Computed values

We ran DFT-HSE06 on Na2ThP2 (P-3m1) and found that its computed largest energy gap near the Fermi level is 2.025 eV and its computed ε(lowest unoccupied) − ε(highest occupied) is 2.025 eV.